First-principles data

Crystal  Symmetry  System  Method  Remark  Result
bare Ru(0001)  -  band of the in-plane vibration of H bonded to three Ru (mixed with the up-and-down vibration of H bonded to three Ru; the highest in wavenumber of 3 such; one mode per cell) at the reacting site after the step SiH2Cl* → SiH2* + Cl* (earlier: SiH2Cl2 dissociates at its bond to Cl), 1.0 nm² cell  DFT (PBEsol)  not checked against measurements; two H had left the Si atom beforehand, which the equation doesn't show; the product may have lower forms  infrared band strength per cell for out-of-plane polarisation 0.1 km/mol
the reaction AlI3* → AlI2* + I* on Al/Ni-terminated NiAl(110) precovered with 3.2 CH2CHCH2 per nm²  -  0.94 nm² cell  harmonic transition-state theory on r²SCAN+rVV10//rev-vdW-DF2  the same calculation in rev-vdW-DF2 missed its lab check on clean surfaces' barriers; the layer rearranges into a higher form than its reference, and a lower one may exist; the surface itself rearranges; may be too fast, as any rise to the separated fragments isn't counted  lg(k_fwd/s⁻¹) at 200 °C 7.7; lg(k_fwd/s⁻¹) at 300 °C 8.5; lg(k_fwd/s⁻¹) at 400 °C 9.1
zinc blende GaAs  -  Se–H complex (Se_As–H_i), charge +1, spin 1/2, about C3v symmetry, nucleus: Ga with 1 H at 1.69 Å and 3 As at 2.42 Å, 3.45 Å from the atom with the most spin  HSE06 hybrid DFT  this charge is never the stable one; the isotropic part lacks core polarization  principal value of A(⁶⁹Ga) closest to zero 271 MHz; ⁶⁹Ga A-tensor eigenvalue of intermediate magnitude 271 MHz; principal value of A(⁶⁹Ga) with the greatest magnitude 513 MHz
Pt/Pt(100), single adatom at a close-packed step  -  -  transition-state theory on PBEsol with r²SCAN+rVV10's prefactor  the same calculation in r2SCAN+rVV10 missed its lab check on barriers  terrace hopping rate per path at 25 °C 1.1e-07 s⁻¹; terrace hopping rate per path at 100 °C 0.00084 s⁻¹; terrace hopping rate per path at 250 °C 22 s⁻¹; terrace hopping rate per path at 400 °C 6100 s⁻¹
aqueous Si-N scission with OH⁻ as the etching species (SiF3-N(CH3)SiH3 cluster for SiCN)  -  3 further explicit waters, etchant at 1 mol/L, associative path  B3LYP-D4/C-PCM  this method missed its lab check; ωB97M-V's Si-N barriers are far below those from measured etch rates  G(top) − G(bottom) at 25 °C for the two points that set the ωB97M-V barrier 42.7 kJ/mol
interfacial Cr in the Ir(111)/SiO2(0001) coincidence interface (crystalline SiO2, α-quartz structure, O-terminated)  -  most stable site, one solute atom per 0.83 nm², matched at 13:4 surface cells, rotated by 13.9°, SiO2 strained by -0.4% and -0.4%  r2SCAN meta-GGA  an idealized interface, with no sites tried inside the SiO2; the partner has distorted  closest Cr-O separation at the solute atom 1.92 Å; closest Cr-Ir separation at the solute atom 2.62 Å; Bader charge of the Cr solute 1.59 e; atomic magnetic moment of the Cr solute, Hirshfeld partitioning 3.06 Bohr magnetons; Cr solute Voronoi volume 11.8 Å3
quartz (SiO2)  P3221, no. 154  N–Zr complex (NO–ZrSi), charge +1, atom: Zr with 6 O at 1.91 to 2.66 Å and 1 N at 2.06 Å, part of the defect  HSE06 ΔSCF on r²SCAN geometries  such values missed their lab check, which had only other elements  Zr 3d core-level shift with respect to Zr_Si in the 0 charge state 1.19 eV
YAl3N4  Cm  Mn on Al's site, an ordered alloy, on the 2a site with 4 N neighbours at a mean 1.95 Å  r²SCAN with HSE06 band edges  less sure for a partly filled d or f shell; the host's gap may be too narrow; this method missed its lab check  (3+/1+) level relative to the valence band maximum 0.83 eV; (3+/1+) level's depth below the conduction band minimum 2.88 eV; (1+/0) level relative to the valence band maximum 1.32 eV; (1+/0) level's depth below the conduction band minimum 2.39 eV; (0/1−) level relative to the valence band maximum 2.08 eV; (0/1−) level's depth below the conduction band minimum 1.63 eV